Computed values

formula & space group & case & method & remark & E_surf [J/m2] \\
\hline
ordered ZrNi2In0.5Ga0.5 (11-20) surface & P-3m1 & 10.4 Å thick film & DFT (PBEsol) & - & 1.94 \\
K2SrZn2S4 (010) surface & C2/m & 8.0 Å thick film & PET-OMat-S (machine-learned potential) & - & 0.49 \\
Mg2NiAg (110) surface & Fm-3m & 8.9 Å thick film & DFT-LDA & doubtful: it includes the strain energy of another functional's geometry & 1.20 \\
AgCu9 (100) surface & C2/m & 4.0 Å thick film & HSE06 hybrid DFT & doubtful: it includes the strain energy of another functional's geometry & 1.51 \\
Hg3Zn2Te5 & C2 & (100) surface, 10.0 Å film & DFT (PBEsol) & - & 0.46 \\
In3Ga2P2As3 & Cm & (010) surface, 6.2 Å film & HISS & doubtful: it includes the strain energy of another functional's geometry & 0.75 \\
Bi2O2S (100) surface & Pnnm & 5.7 Å thick film & SOGGA & doubtful: it includes the strain energy of another functional's geometry & 0.65 \\
ZrPdIn2 (110) surface & P4/mmm & 6.8 Å thick film & r2SCAN+D3(BJ) & - & 1.50 \\
K6O2Se & P-31m & (11-20) surface, 10.3 Å film & DFT-LDA & doubtful: it includes the strain energy of another functional's geometry & 0.37 \\
Pd3Ge4 (11-20) surface & R-3m & 9.8 Å thick film & r2SCAN meta-GGA & - & 0.95 \\
NaCdPS4 & I-4 & (100) surface, 9.6 Å film & DFT-LDA & doubtful: it includes the strain energy of another functional's geometry & 0.30 \\
Y2HfN3 & P-3m1 & (11-20) surface, 10.0 Å film & SevenNet-l3i5 (machine-learned potential) & - & 1.72 \\